Relaxed structures from a DFT study of the reaction O-H* + Ta(NMe2)5 → O-Ta(NMe2)4* + HNMe2 (first ligand exchange) on hydroxylated β-Ga2O3(010), with 5.8 terminal OH and 5.8 bridging OH per nm²

They can include metastable forms and reference structures, such as a clean host or a free molecule. Learned potentials proposed many of the starting structures, and made any amorphous part.

A slab (C10Ga48H62N5O88Ta), relaxed in r2SCAN+rVV10 with the first 64 atoms held:
214
Lattice="11.595 0 0 -2.9132 11.8541 0 0 0 30" pbc="T T F"
H 0.086 2.013 6
H 5.876 2.017 6.003
H 3.481 5.823 6.08
H 9.279 5.826 6.08
H 0.776 6.104 6.14
H 6.575 6.106 6.142
H 3.143 9.469 6.338
H 8.938 9.467 6.337
O 2.661 6.245 6.365
O 8.458 6.245 6.366
O -0.102 5.953 6.536
O 5.697 5.956 6.537
O 2.764 10.25 6.752
O 8.56 10.249 6.75
O -0.211 1.915 6.909
O 5.583 1.913 6.912
H -0.789 7.461 7.335
H 5.008 7.463 7.335
H 4.661 0.448 7.402
H 10.461 0.448 7.402
H -1.98 11.414 7.382
H 3.818 11.414 7.382
H 4.384 3.201 7.571
H 10.173 3.206 7.567
Ga 0.117 4.928 8.009
Ga 5.914 4.929 8.009
Ga 2.827 6.977 7.999
Ga 8.624 6.977 8
O 1.466 0.061 8.066
O 7.263 0.061 8.067
O -1.32 7.886 8.054
O 4.477 7.888 8.054
O 1.3 11.826 8.139
O 7.098 11.827 8.137
O 1.547 3.789 8.156
O 7.344 3.789 8.156
O 4.306 3.982 8.152
O 10.102 3.982 8.155
O 1.374 8.075 8.207
O 7.172 8.075 8.207
Ga 1.709 9.922 8.244
Ga 7.506 9.922 8.243
Ga 1.116 1.959 8.26
Ga 6.912 1.959 8.261
Ga 2.921 4.041 9.534
Ga 8.717 4.042 9.535
Ga 4.236 1.048 9.645
Ga 10.034 1.049 9.644
O 2.686 2.036 9.598
O 8.483 2.036 9.598
O 0.06 5.902 9.586
O 5.857 5.903 9.587
O 2.857 5.961 9.554
O 8.654 5.961 9.555
Ga -0.029 7.827 9.558
Ga 5.768 7.827 9.558
O 0.17 9.835 9.603
O 5.967 9.835 9.604
Ga -1.381 10.825 9.586
Ga 4.416 10.825 9.586
O 2.834 9.941 9.747
O 8.632 9.941 9.747
O 0.026 1.931 9.768
O 5.823 1.93 9.769
O 4.15 3.984 11.05
O -1.291 7.878 11.035
O 4.506 7.881 11.041
O 7.341 3.847 11.136
O 1.541 3.853 11.132
O 9.95 3.98 11.052
Ga -0.036 4.847 11.083
Ga 5.766 4.839 11.072
Ga 2.9 7.003 11.072
Ga 8.695 7.003 11.069
O 1.331 8.012 11.14
O 7.126 8.012 11.139
O 10.074 0.045 11.183
O 4.274 0.05 11.19
Ga 1.328 1.875 11.215
Ga 7.126 1.872 11.221
Ga 1.55 9.994 11.213
Ga 7.343 9.988 11.209
O -1.405 11.819 11.152
O 4.395 11.815 11.156
Ga 8.793 4.04 12.577
Ga 2.981 4.055 12.562
O 0.044 5.896 12.598
O 5.845 5.899 12.578
O 2.813 5.97 12.595
O 8.611 5.954 12.581
Ga -0.123 7.814 12.559
Ga 5.666 7.816 12.569
O 0.096 9.801 12.641
O 5.885 9.802 12.644
Ga 4.355 1.071 12.73
Ga 10.149 1.06 12.723
O 0.163 1.935 12.743
O 5.974 1.923 12.747
O 2.773 2.066 12.653
O 8.576 2.057 12.655
O 2.706 9.942 12.749
O 8.502 9.938 12.741
Ga -1.477 10.802 12.696
Ga 4.317 10.815 12.712
O 4.281 4.007 14.007
O 10.084 3.996 14.03
O -1.424 7.872 13.985
O 4.377 7.851 14.023
Ga 0.065 4.897 14.14
Ga 5.876 4.881 14.096
Ga 2.791 6.967 14.141
Ga 8.594 6.969 14.11
O 10.081 0.026 14.242
Ga 1.416 1.906 14.227
O 1.63 3.92 14.169
O 7.43 3.895 14.183
O 1.232 7.95 14.174
O 7.035 7.952 14.153
Ga 1.438 9.968 14.232
Ga 7.233 9.951 14.223
O -1.42 11.831 14.231
O 4.275 0.043 14.253
Ga 7.229 1.895 14.258
O 4.371 11.827 14.265
Ga 3.185 4.003 15.517
Ga 5.492 7.845 15.537
Ga -0.331 7.861 15.513
O 2.779 2.162 15.621
O 8.637 2.152 15.61
Ga 8.991 4.012 15.56
O 5.88 5.949 15.611
O 8.608 5.908 15.626
O 0.034 9.717 15.587
O 5.84 9.692 15.585
O 0.098 1.966 15.732
O 5.846 1.963 15.657
O 2.829 5.897 15.678
O 0.054 5.963 15.666
O 2.733 9.901 15.74
Ga 4.223 1.044 15.813
Ga 10.059 1.025 15.801
O 8.537 9.902 15.762
Ga -1.408 10.823 15.782
Ga 4.391 10.796 15.806
H 5.794 2.74 16.244
H 5.426 5.463 16.341
H 9.11 6.413 16.33
H -0.456 5.481 16.376
H 3.354 6.402 16.367
H 7.982 10.362 16.445
H 0.664 1.631 16.459
H 2.199 10.302 16.465
O 4.504 4.042 16.866
O -1.52 7.671 16.921
O 10.045 4.327 17.049
O 4.428 7.521 17.023
H 9.468 8.421 16.95
O 4.404 0.009 17.282
O -1.393 11.838 17.291
O 7.311 11.802 17.253
O 4.576 11.512 17.445
H 10.418 3.549 17.473
H 4.076 8.298 17.466
H 6.421 11.657 17.629
H 6.696 0.12 17.744
H 0.627 11.743 17.704
H 7.603 2.472 17.788
H 4.22 4.038 17.784
H -2.224 11.725 17.775
H 7.286 4.19 18.139
H 7.123 6.766 18.185
H 0.123 6.802 18.437
C 7.293 3.184 18.568
H 8.766 7.204 18.701
H 0.363 2.465 18.769
H 6.255 2.921 18.838
H 0.313 5.08 18.811
H 10.226 2.024 18.857
C 7.761 6.999 19.057
C 0.188 6.069 19.252
C -0.481 2.238 19.451
H 7.339 7.909 19.512
H 8.361 1.008 19.585
H 5.758 5.424 19.571
N 8.161 3.123 19.719
H 1.091 6.307 19.836
H -1.164 8.221 19.863
H -0.202 1.307 19.969
N 7.781 5.899 19.994
N -0.993 6.119 20.087
C 8.109 1.798 20.308
N -0.725 3.321 20.367
C 6.426 5.602 20.428
H 1.348 3.756 20.527
Ta 9.29 4.626 20.508
C -1.132 7.449 20.648
H 7.095 1.579 20.678
H 6.003 6.45 20.985
H 8.799 1.715 21.148
H 6.404 4.722 21.072
C 0.468 3.569 21.16
H 9.55 7.534 21.239
H -0.278 7.687 21.3
H 0.706 2.699 21.789
H 0.331 4.434 21.81
N 9.02 4.602 22.473
H 8.007 6.441 22.573
H 9.974 2.756 22.797
C 8.378 5.66 23.233
C 9.457 3.534 23.355
H 7.529 5.265 23.81
H 8.602 3.079 23.875
H 9.079 6.111 23.949
H 10.142 3.917 24.124

A slab (C10Ga48H62N5O88Ta), relaxed in r2SCAN+rVV10 with the first 64 atoms held:
214
Lattice="11.595 0 0 -2.9132 11.8541 0 0 0 30" pbc="T T F"
H 0.086 2.013 6
H 5.876 2.017 6.003
H 3.481 5.823 6.08
H 9.279 5.826 6.08
H 0.776 6.104 6.14
H 6.575 6.106 6.142
H 3.143 9.469 6.338
H 8.938 9.467 6.337
O 2.661 6.245 6.365
O 8.458 6.245 6.366
O -0.102 5.953 6.536
O 5.697 5.956 6.537
O 2.764 10.25 6.752
O 8.56 10.249 6.75
O -0.211 1.915 6.909
O 5.583 1.913 6.912
H -0.789 7.461 7.335
H 5.008 7.463 7.335
H 4.661 0.448 7.402
H 10.461 0.448 7.402
H -1.98 11.414 7.382
H 3.818 11.414 7.382
H 4.384 3.201 7.571
H 10.173 3.206 7.567
Ga 0.117 4.928 8.009
Ga 5.914 4.929 8.009
Ga 2.827 6.977 7.999
Ga 8.624 6.977 8
O 1.466 0.061 8.066
O 7.263 0.061 8.067
O -1.32 7.886 8.054
O 4.477 7.888 8.054
O 1.3 11.826 8.139
O 7.098 11.827 8.137
O 1.547 3.789 8.156
O 7.344 3.789 8.156
O 4.306 3.982 8.152
O 10.102 3.982 8.155
O 1.374 8.075 8.207
O 7.172 8.075 8.207
Ga 1.709 9.922 8.244
Ga 7.506 9.922 8.243
Ga 1.116 1.959 8.26
Ga 6.912 1.959 8.261
Ga 2.921 4.041 9.534
Ga 8.717 4.042 9.535
Ga 4.236 1.048 9.645
Ga 10.034 1.049 9.644
O 2.686 2.036 9.598
O 8.483 2.036 9.598
O 0.06 5.902 9.586
O 5.857 5.903 9.587
O 2.857 5.961 9.554
O 8.654 5.961 9.555
Ga -0.029 7.827 9.558
Ga 5.768 7.827 9.558
O 0.17 9.835 9.603
O 5.967 9.835 9.604
Ga -1.381 10.825 9.586
Ga 4.416 10.825 9.586
O 2.834 9.941 9.747
O 8.632 9.941 9.747
O 0.026 1.931 9.768
O 5.823 1.93 9.769
O 4.151 3.978 11.048
O -1.292 7.877 11.037
O 4.504 7.879 11.04
O 1.541 3.846 11.131
O 7.341 3.85 11.137
O 9.947 3.978 11.057
Ga -0.036 4.839 11.072
Ga 5.764 4.838 11.071
Ga 2.898 7.001 11.073
Ga 8.693 7.003 11.07
O 1.331 8.011 11.14
O 7.124 8.013 11.136
O 4.277 0.049 11.188
O 10.072 0.049 11.184
Ga 1.33 1.87 11.217
Ga 7.126 1.875 11.222
Ga 1.55 9.992 11.214
Ga 7.343 9.99 11.207
O -1.405 11.816 11.155
O 4.395 11.818 11.157
Ga 2.985 4.043 12.562
Ga 8.79 4.047 12.583
O 0.045 5.891 12.581
O 5.84 5.897 12.576
O 2.813 5.96 12.592
O 8.612 5.961 12.587
Ga -0.125 7.811 12.562
Ga 5.665 7.817 12.568
O 0.095 9.798 12.641
O 5.879 9.808 12.642
Ga 4.362 1.067 12.73
Ga 10.146 1.067 12.723
O 0.166 1.932 12.749
O 2.777 2.054 12.653
O 8.574 2.066 12.658
O 2.706 9.945 12.75
O 8.499 9.935 12.733
Ga -1.48 10.801 12.703
Ga 4.314 10.825 12.717
O 5.978 1.925 12.751
O 4.287 4 14.008
O 10.079 4.001 14.047
O 4.372 7.847 14.021
O -1.415 7.866 14
Ga 0.078 4.87 14.101
Ga 5.874 4.89 14.097
Ga 2.791 6.957 14.138
Ga 8.588 6.987 14.114
O 7.018 7.949 14.139
O 10.068 0.035 14.24
Ga 1.42 1.882 14.234
O 1.641 3.898 14.156
O 7.43 3.911 14.196
O 1.237 7.943 14.166
Ga 1.434 9.963 14.229
Ga 7.219 9.96 14.21
O 4.278 0.038 14.252
Ga 7.235 1.907 14.266
O -1.423 11.809 14.25
O 4.371 11.835 14.274
Ga 3.187 3.993 15.513
Ga -0.306 7.844 15.519
Ga 5.486 7.848 15.535
O 2.78 2.153 15.627
O 8.657 2.183 15.607
Ga 8.985 4.052 15.576
O 0.088 5.923 15.62
O 8.616 5.941 15.644
O 5.879 5.951 15.619
O 0.047 9.703 15.589
O 5.83 9.693 15.586
O 0.097 1.969 15.748
O 5.845 1.962 15.662
O 2.834 5.885 15.674
O 2.733 9.893 15.738
O 8.52 9.868 15.686
Ga 4.224 1.033 15.811
Ga 10.056 1.02 15.806
Ga -1.43 10.756 15.793
Ga 4.385 10.798 15.812
H 5.773 2.748 16.234
H -0.447 5.478 16.323
H 5.422 5.468 16.348
H 9.14 6.502 16.31
H 3.359 6.394 16.361
H 7.981 10.18 16.443
H 0.661 1.588 16.456
H 2.193 10.283 16.462
O 4.501 4.037 16.87
O -1.502 7.67 16.896
O 4.408 7.52 17.016
O 10.034 4.352 17.135
O 4.393 0.012 17.293
H 10.558 3.568 17.343
O -1.43 11.807 17.279
O 7.277 11.833 17.281
H 4.032 8.3 17.435
O 4.531 11.515 17.457
H 6.385 11.693 17.649
H 6.62 0.072 17.748
H 7.631 2.296 17.703
H -1.211 7.205 17.727
H 0.606 11.736 17.694
H 4.208 3.995 17.785
H 7.35 4.059 17.79
H -2.26 11.684 17.763
H 0.901 7.201 18.026
H 7.027 7.341 18.017
H 0.794 5.437 18.185
C 7.428 3.135 18.375
H 8.671 7.838 18.434
H 0.733 2.418 18.544
H 10.59 2.034 18.698
C 0.659 6.377 18.721
H 6.437 2.958 18.825
C 7.763 7.407 18.836
C -0.122 2.37 19.241
H 5.928 5.621 19.188
N -0.69 6.493 19.249
N 8.441 3.263 19.399
N 7.976 6.103 19.435
H -0.523 8.601 19.443
H 1.412 6.431 19.519
H 8.53 1.161 19.648
H 7.333 8.107 19.571
Ta 9.611 4.887 19.749
N -0.349 3.642 19.887
H 0.131 1.58 19.967
H 1.726 4.059 20.019
C 6.69 5.676 19.98
C -0.77 7.713 20.046
C 8.429 2.082 20.24
H -1.771 7.857 20.449
H 6.766 4.709 20.472
C 0.832 3.991 20.656
H 6.322 6.409 20.713
H 7.479 2.004 20.793
H -0.064 7.682 20.891
H 9.24 2.109 20.967
H 0.701 4.947 21.164
H 1.048 3.225 21.416
N 9.498 5.064 21.728
H 8.386 6.855 21.742
H 10.527 3.295 22.229
C 8.806 6.133 22.435
C 10.005 4.117 22.708
H 7.992 5.727 23.052
H 9.496 6.656 23.11
H 9.18 3.705 23.304
H -0.899 4.609 23.408

A slab (C10Ga48H62N5O88Ta), relaxed in r2SCAN+rVV10 with the first 64 atoms held:
214
Lattice="11.595 0 0 -2.9132 11.8541 0 0 0 30" pbc="T T F"
H 0.086 2.013 6
H 5.876 2.017 6.003
H 3.481 5.823 6.08
H 9.279 5.826 6.08
H 0.776 6.104 6.14
H 6.575 6.106 6.142
H 3.143 9.469 6.338
H 8.938 9.467 6.337
O 2.661 6.245 6.365
O 8.458 6.245 6.366
O -0.102 5.953 6.536
O 5.697 5.956 6.537
O 2.764 10.25 6.752
O 8.56 10.249 6.75
O -0.211 1.915 6.909
O 5.583 1.913 6.912
H -0.789 7.461 7.335
H 5.008 7.463 7.335
H 4.661 0.448 7.402
H 10.461 0.448 7.402
H -1.98 11.414 7.382
H 3.818 11.414 7.382
H 4.384 3.201 7.571
H 10.173 3.206 7.567
Ga 0.117 4.928 8.009
Ga 5.914 4.929 8.009
Ga 2.827 6.977 7.999
Ga 8.624 6.977 8
O 1.466 0.061 8.066
O 7.263 0.061 8.067
O -1.32 7.886 8.054
O 4.477 7.888 8.054
O 1.3 11.826 8.139
O 7.098 11.827 8.137
O 1.547 3.789 8.156
O 7.344 3.789 8.156
O 4.306 3.982 8.152
O 10.102 3.982 8.155
O 1.374 8.075 8.207
O 7.172 8.075 8.207
Ga 1.709 9.922 8.244
Ga 7.506 9.922 8.243
Ga 1.116 1.959 8.26
Ga 6.912 1.959 8.261
Ga 2.921 4.041 9.534
Ga 8.717 4.042 9.535
Ga 4.236 1.048 9.645
Ga 10.034 1.049 9.644
O 2.686 2.036 9.598
O 8.483 2.036 9.598
O 0.06 5.902 9.586
O 5.857 5.903 9.587
O 2.857 5.961 9.554
O 8.654 5.961 9.555
Ga -0.029 7.827 9.558
Ga 5.768 7.827 9.558
O 0.17 9.835 9.603
O 5.967 9.835 9.604
Ga -1.381 10.825 9.586
Ga 4.416 10.825 9.586
O 2.834 9.941 9.747
O 8.632 9.941 9.747
O 0.026 1.931 9.768
O 5.823 1.93 9.769
O 4.148 3.977 11.043
O 9.949 3.977 11.047
O -1.293 7.878 11.042
O 4.504 7.886 11.043
O 1.54 3.849 11.134
O 7.339 3.843 11.132
Ga -0.036 4.84 11.07
Ga 5.762 4.832 11.059
Ga 2.898 7.005 11.073
Ga 8.694 7.001 11.075
O 1.329 8.014 11.138
O 7.129 8.017 11.142
O 4.275 0.048 11.189
O 10.075 0.046 11.188
Ga 1.329 1.867 11.22
Ga 7.129 1.866 11.221
Ga 1.549 9.992 11.212
Ga 7.349 9.991 11.216
O -1.403 11.812 11.158
O 4.398 11.812 11.157
O 5.848 5.907 12.549
Ga 2.979 4.047 12.556
Ga 8.787 4.034 12.564
O 0.052 5.9 12.573
O 2.82 5.968 12.597
O 8.613 5.953 12.589
Ga -0.126 7.816 12.568
Ga 5.669 7.822 12.57
O 0.09 9.799 12.649
Ga 4.352 1.067 12.733
Ga 10.155 1.057 12.735
O 0.174 1.922 12.746
O 5.973 1.916 12.744
O 2.772 2.059 12.655
O 8.58 2.053 12.657
O 5.89 9.799 12.656
O 2.708 9.936 12.743
Ga -1.477 10.815 12.717
Ga 4.319 10.811 12.713
O 8.505 9.944 12.753
O 4.29 3.996 13.974
O 10.095 4.007 14.008
Ga 5.884 4.871 14.047
O -1.413 7.837 14.021
O 4.395 7.853 14.045
Ga 0.086 4.897 14.097
Ga 8.6 6.944 14.136
Ga 2.806 6.974 14.138
O 1.642 3.916 14.177
O 7.441 3.896 14.152
O 1.241 7.941 14.163
O 7.056 7.947 14.169
Ga 1.436 9.957 14.226
Ga 7.246 9.956 14.243
O 4.265 0.031 14.252
O 10.068 0.031 14.262
Ga 1.419 1.899 14.257
Ga 7.21 1.891 14.261
O -1.436 11.829 14.268
O 4.37 11.824 14.264
Ga 3.231 3.99 15.509
Ga 9.006 3.994 15.519
Ga -0.308 7.849 15.544
Ga 5.536 7.823 15.543
O 5.826 1.972 15.649
O 2.796 2.161 15.623
O 8.582 2.166 15.639
O 0.095 5.949 15.632
O 5.904 5.928 15.554
O 0.036 9.694 15.587
O 5.848 9.683 15.602
O 0.034 1.968 15.653
O 2.861 5.896 15.676
O 8.639 5.875 15.675
O 2.742 9.893 15.712
Ga 4.222 1.021 15.821
Ga 10.014 1.032 15.821
O 8.539 9.905 15.767
Ga -1.4 10.811 15.817
Ga 4.397 10.783 15.8
H -0.013 2.743 16.241
H 5.752 2.76 16.222
H 5.421 5.396 16.244
H -0.374 5.45 16.345
H 3.378 6.364 16.377
H 9.175 6.402 16.35
H 2.214 10.29 16.443
H 8.001 10.342 16.473
O 4.576 4.073 16.813
O 10.325 4.049 16.885
O -1.458 7.539 16.985
O 4.601 7.473 17.116
H 1.51 7.591 17.129
H -1.959 8.317 17.247
O 10.225 0.006 17.294
O 1.535 11.847 17.29
O 4.539 11.534 17.431
O -1.225 11.551 17.448
H 0.873 0.129 17.73
H 6.633 0.124 17.685
H 4.258 4.327 17.711
H 4.419 8.242 17.669
H 0.66 11.698 17.691
H 6.43 11.71 17.679
H 10.013 4.028 17.793
H 2.551 8.727 17.977
H 2.425 3.122 18.092
H 1.715 4.761 18.065
H 6.04 5.387 18.077
C 1.701 8.062 18.111
H 0.824 8.674 18.358
C 2.183 4.006 18.7
H 7.298 6.486 18.651
H 0.084 6.118 18.83
C 6.595 5.693 18.955
N 1.959 7.081 19.132
H 4.407 2.691 19.168
H 5.423 9.993 19.157
H 7.205 4.837 19.29
H 1.429 3.668 19.43
N 3.373 4.545 19.35
H 6.222 8.434 19.458
C 0.703 6.543 19.633
H 3.165 10.321 19.607
C 4.125 3.43 19.931
C 5.505 9.15 19.855
N 5.71 6.127 20.008
Ta 3.721 6.527 19.997
H 0.107 7.342 20.098
N 4.206 8.52 20.054
H 5.027 3.796 20.42
H 0.87 5.767 20.379
C 3.24 9.558 20.394
H 2.253 9.13 20.566
H 3.523 2.892 20.678
H 5.901 9.554 20.799
H 7.299 7.106 21.014
C 6.478 6.401 21.21
H 3.55 10.081 21.311
H 2.267 4.438 21.63
H 6.93 5.477 21.599
N 3.201 6.309 21.889
H 5.854 6.827 21.996
C 2.477 5.163 22.414
H 3.983 8.139 22.566
H 1.524 5.478 22.86
C 3.43 7.283 22.943
H 3.059 4.661 23.198
H 2.477 7.638 23.359
H 3.999 6.832 23.768

A slab (C10Ga48H62N5O88Ta), relaxed in r2SCAN+rVV10 with the first 64 atoms held:
214
Lattice="11.595 0 0 -2.9132 11.8541 0 0 0 30" pbc="T T F"
H 0.086 2.013 6
H 5.876 2.017 6.003
H 3.481 5.823 6.08
H 9.279 5.826 6.08
H 0.776 6.104 6.14
H 6.575 6.106 6.142
H 3.143 9.469 6.338
H 8.938 9.467 6.337
O 2.661 6.245 6.366
O 8.458 6.245 6.366
O -0.102 5.953 6.536
O 5.697 5.956 6.538
O 2.764 10.25 6.752
O 8.56 10.249 6.75
O -0.211 1.915 6.909
O 5.583 1.913 6.912
H -0.789 7.461 7.334
H 5.008 7.463 7.335
H 4.661 0.448 7.402
H 10.461 0.448 7.402
H -1.98 11.414 7.382
H 3.818 11.414 7.382
H 4.384 3.201 7.571
H 10.173 3.206 7.567
Ga 0.117 4.928 8.009
Ga 5.914 4.929 8.009
Ga 2.827 6.977 7.999
Ga 8.624 6.977 8
O 1.466 0.061 8.066
O 7.262 0.062 8.067
O -1.32 7.886 8.054
O 4.476 7.888 8.054
O 1.3 11.826 8.138
O 7.098 11.827 8.137
O 1.547 3.789 8.156
O 7.344 3.789 8.156
O 4.306 3.982 8.152
O 10.102 3.982 8.155
O 1.374 8.075 8.206
O 7.172 8.075 8.206
Ga 1.709 9.922 8.244
Ga 7.506 9.922 8.244
Ga 1.116 1.959 8.26
Ga 6.912 1.959 8.261
Ga 2.921 4.041 9.534
Ga 8.717 4.042 9.535
Ga 4.236 1.048 9.644
Ga 10.034 1.049 9.644
O 2.686 2.036 9.598
O 8.483 2.036 9.598
O 0.06 5.902 9.586
O 5.857 5.903 9.587
O 2.857 5.961 9.554
O 8.654 5.961 9.554
Ga -0.03 7.827 9.558
Ga 5.768 7.827 9.558
O 0.17 9.834 9.603
O 5.967 9.835 9.604
Ga -1.381 10.825 9.586
Ga 4.416 10.825 9.586
O 2.834 9.941 9.747
O 8.632 9.941 9.747
O 0.026 1.931 9.768
O 5.823 1.93 9.769
O 4.15 3.974 11.04
O -1.294 7.878 11.041
O 4.503 7.887 11.038
O 1.54 3.845 11.132
O 7.339 3.845 11.135
O 9.947 3.981 11.051
Ga -0.035 4.84 11.071
Ga 5.761 4.833 11.064
Ga 2.897 7.008 11.066
Ga 8.693 7 11.076
O 1.329 8.017 11.14
O 7.129 8.016 11.139
O 4.277 0.049 11.191
O 10.073 0.048 11.188
Ga 1.328 1.867 11.221
Ga 7.128 1.867 11.223
Ga 1.55 9.994 11.215
Ga 7.348 9.994 11.213
O -1.402 11.813 11.157
O 4.396 11.813 11.159
Ga 2.982 4.04 12.554
Ga 8.784 4.039 12.569
O 0.047 5.902 12.574
O 5.847 5.907 12.556
O 2.813 5.959 12.576
O 8.613 5.958 12.596
Ga -0.129 7.82 12.567
Ga 5.671 7.822 12.561
Ga 4.354 1.062 12.739
Ga 10.151 1.061 12.735
O 0.173 1.918 12.746
O 5.973 1.917 12.748
O 2.775 2.054 12.657
O 8.575 2.057 12.662
O 0.09 9.802 12.651
O 5.888 9.803 12.65
O 8.504 9.944 12.748
Ga -1.478 10.816 12.715
Ga 4.319 10.817 12.718
O 2.707 9.942 12.751
O 4.295 4.003 13.973
O 10.088 4.009 14.013
O -1.414 7.845 14.025
O 4.382 7.843 14.017
Ga 0.084 4.889 14.092
Ga 5.881 4.89 14.069
Ga 2.795 6.958 14.115
Ga 8.597 6.956 14.14
O 1.638 3.906 14.163
O 7.438 3.908 14.171
O 1.242 7.946 14.159
O 7.046 7.948 14.159
Ga 1.442 9.959 14.236
Ga 7.238 9.955 14.232
O 4.269 0.031 14.264
O 10.059 0.029 14.258
Ga 1.418 1.898 14.259
Ga 7.204 1.9 14.27
O -1.433 11.828 14.269
O 4.358 11.828 14.273
Ga 3.226 3.999 15.507
Ga 9.005 3.997 15.531
Ga -0.294 7.844 15.532
Ga 5.5 7.826 15.525
O 0.031 1.966 15.65
O 2.792 2.169 15.632
O 8.583 2.165 15.64
O 0.111 5.947 15.618
O 2.851 5.889 15.643
O 5.932 5.951 15.587
O 0.044 9.691 15.591
O 5.82 9.679 15.579
O 5.826 1.974 15.664
O 8.664 5.896 15.684
O 8.536 9.893 15.742
Ga 4.218 1.03 15.831
Ga 10.013 1.03 15.818
O 2.738 9.878 15.756
Ga -1.402 10.797 15.81
Ga 4.385 10.794 15.81
H -0.02 2.741 16.239
H 5.724 2.786 16.205
H 5.452 5.401 16.27
H -0.345 5.457 16.344
H 3.401 6.386 16.321
H 9.206 6.4 16.362
H 2.203 10.303 16.47
H 8.01 10.319 16.461
O 4.588 4.072 16.786
O 10.333 4.046 16.883
O -1.34 7.521 17.037
O 4.432 7.454 17.027
O 1.524 11.843 17.293
O 7.314 11.852 17.287
H 3.966 8.223 17.373
H -1.761 8.305 17.403
O -1.242 11.514 17.452
O 4.564 11.518 17.452
H 0.857 0.097 17.73
H 6.666 0.111 17.727
H 4.387 4.418 17.697
H 6.692 9.161 17.734
H 0.645 11.686 17.684
H 6.432 11.708 17.675
H 10.009 4.043 17.788
H 7.48 4.45 17.776
H 7.141 7.435 17.827
H 2.289 4.305 18.091
H 2.384 6.065 18.319
C 7.052 8.364 18.397
H 6.041 3.702 18.472
C 6.963 4.21 18.726
H 8.062 8.656 18.729
C 2.529 5.106 18.813
H 2.31 8.875 18.757
H 4.004 9.404 18.952
H 8.733 6.057 19.143
H 3.813 2.846 19.337
H 7.607 3.496 19.263
N 3.887 4.973 19.32
N 6.743 5.404 19.51
N 6.175 8.194 19.532
C 3.137 9.003 19.476
H 1.784 5.01 19.615
H 5.923 10.286 19.758
C 3.999 3.692 20.017
C 8.047 5.862 19.982
Ta 5.096 6.558 20.005
N 3.449 7.758 20.149
H 2.8 9.771 20.188
H 1.394 7.252 20.303
C 6.185 9.395 20.347
H 4.991 3.561 20.446
H 8.517 5.093 20.613
H 7.962 6.776 20.567
H 3.265 3.62 20.833
H 7.185 9.567 20.771
C 2.291 7.344 20.928
H 5.475 9.317 21.17
H 2.47 6.385 21.418
H 2.062 8.088 21.705
H 6.439 4.569 21.862
N 5.281 6.326 21.962
H 4.234 8.061 22.535
C 6.021 5.246 22.602
C 4.788 7.24 22.981
H 6.843 5.648 23.21
H 5.366 4.675 23.272
H 5.624 7.656 23.559
H 4.13 6.717 23.688
